HgZn3Ca4As4 in P1 | MACE-MPA-0 (machine-learned potential) | energy of formation -0.72 eV/atom
Na2POF5 in Imm2 | PBEsol | energy of formation -2.58 eV/atom
FeKO6Cl in P312 | r²SCAN | energy of formation -0.51 eV/atom
Nb2Ru in I4/mcm | MACE-MPA-0 (machine-learned potential) | energy of formation -0.10 eV/atom
CdPbNa2Cl6 in R3 | vdW-DF-cx (remark: doubtful: it includes the strain energy of another functional's geometry) | energy of formation -1.51 eV/atom
TiCuGe in I4/mmm | TM | energy of formation -0.55 eV/atom
TaZrC in P3m1 | PET-OMAD-S (machine-learned potential) | energy of formation -0.65 eV/atom
CaCsSCl in R3m | r²SCAN+rVV10+SOC | energy of formation -2.27 eV/atom
K2NaIBr2 in Immm | r²SCAN | energy of formation -1.90 eV/atom
Co2NiGe2 in P3m1 | PBEsol | energy of formation -0.22 eV/atom
Ti4AuSnC2 in P-6m2 | r²SCAN | energy of formation -0.80 eV/atom
Ga2LuY3B2 in Cm | MACE-MPA-0 (machine-learned potential) | energy of formation -0.32 eV/atom
Lu4CS3 in I4/mmm | optB86b-vdW | energy of formation -1.73 eV/atom
Mo2C in P-3m1 | RPA@r²SCAN | energy of formation -0.09 eV/atom; vs experiment: Mo2C (hexagonal, P63/mmc): formation enthalpy = -11 kcal/mol
Zn2GaGe in R3m | PBEsol | energy of formation 0.15 eV/atom
CuSrN in P4_2/mmc | PBEsol | energy of formation -0.49 eV/atom
SnCoCd2 in P6_3/mmc | MACE-MPA-0 (machine-learned potential) | energy of formation 0.10 eV/atom
MgSbAs in Pna2_1 | WC | energy of formation -0.14 eV/atom
ZnSnSbBi in R3m | LDA | energy of formation 0.07 eV/atom
Bi4Y4GdLa3 in C2/m | SevenNet-0 (machine-learned potential) | energy of formation -0.67 eV/atom
Cs2KAlCl6 in Fm-3m | r²SCAN | energy of formation -2.15 eV/atom
NiIrSi4 in P4/mmm | OFR2 | energy of formation -0.45 eV/atom
InSr2BaO in P4/mmm | optB86b-vdW | energy of formation -1.40 eV/atom
AgBa2Br5 in C2/c | PBEsol | energy of formation -1.90 eV/atom